First-principles data

| formula | symmetry | method | net moment [μB per atom] |
|---|---|---|---|
| Zr5Te2 | I4/mmm | r2SCAN+D4 | 0.00 |
| NaMg₂TcN₄ (sodium magnesium technetium nitride) | No. 31 | r2SCAN meta-GGA | 0.00 |
| Lu₂C₃Cl₂ | No. 164 | r2SCAN+D4 | 0.00 |
| MnBr₂ (manganese bromide) | No. 122 | r2SCAN+U | 0.00 |